Simulation summary

rev-vdW-DF2 run on the reaction Mo(PF)F2* → Mo(PF)F* + F* on Mo(110) (remark: this method missed its lab check) finished: activation barrier from the adsorbed reactant = 0.18 eV
rev-vdW-DF2 run on RuH_ads → Ru_ads + H_ads on the (0001) surface of ruthenium (remark: this method missed its lab check) finished: activation barrier from the adsorbed reactant = 0.14 eV